Calculated properties

N-site-doped GaN (P63mc, [Sn]/([Sn]+[N]) = 2.78%, N_Sn = 1.2×10²¹ cm⁻³), periodic neutral impurities, r2SCAN lattice of the undoped host, spin-orbit coupling neglected
functional: r²SCAN
remark: not checked against measurements
dopant scattering potential for holes (rms matrix element times cell volume, between states 0.61 Å⁻¹ apart and 0.17 eV from the band edge): 60 eV Å³